Q: What does DFT-r2SCAN give for A15 V$_{3}$Ge [Pm$\bar{3}$n, No. 223] (+3% [111] uniaxial strain)?
A: The density of electronic states g(E) within roughly 0.2 eV on either side of the Fermi level is 1.323 states/eV per atom, the strain energy is 5.238 meV/atom and the uniaxial stress σ (positive in tension) is 4.850 GPa.

Q: What does DFT-PBEsol give for rhombohedral Fe$_{3}$In$_{2}$ [R$\bar{3}$m, No. 166]?
A: The density of electronic states g(E) within roughly 0.2 eV on either side of the Fermi level is 0.862 states/eV per atom, the spin polarisation near the Fermi level is -48.16 % and the maximum site-projected spin moment is 2.032 Bohr magnetons.

Q: What does optB88-vdW give for fluorite-type PtGa$_{2}$?
A: The density of electronic states g(E) within roughly 0.2 eV on either side of the Fermi level is 0.451 states/eV per atom and the mean carrier speed at the Fermi energy is 9.245 10⁵ m/s.

Q: What does WC give for tetragonal RuCoNiSi$_{6}$ [I4mm, No. 107]?
A: The density of electronic states g(E) within roughly 0.2 eV on either side of the Fermi level is 0.396 states/eV per atom.

Task: estimate the DFT-PBE result for YHf2Ta [Pmm2] (-2.4% biaxial strain in the (001) plane).
Answer: density of electronic states g(E) within roughly 0.2 eV on either side of the Fermi level 1.081 states/eV per atom, strain energy 15.46 meV/atom and half-trace of the in-plane stress tensor (compression negative) -4.301 GPa

Task: estimate the DFT-r2SCAN result for orthorhombic B$_{4}$N$_{3}$As [Pmm2, No. 25].
Answer: density of electronic states g(E) within roughly 0.2 eV on either side of the Fermi level 0.032 states/eV per atom

Task: estimate the DFT-PBEsol result for tetragonal TaNi [P4/nmm, No. 129] (at 7.5 gigapascals).
Answer: density of electronic states g(E) within roughly 0.2 eV on either side of the Fermi level 0.542 states/eV per atom and mean carrier speed at the Fermi energy 4.539 10⁵ m/s

Task: estimate the DFT-r2SCAN result for hexagonal ordered Ta$_{0.5}$Nb$_{0.5}$Co$_{3}$ [P$\bar{6}$m2, No. 187] (uniaxial [0001] strain of +2.4%, laterally clamped).
Answer: density of electronic states g(E) within roughly 0.2 eV on either side of the Fermi level 0.858 states/eV per atom, strain energy 9.585 meV/atom and uniaxial stress σ (positive in tension) 10.80 GPa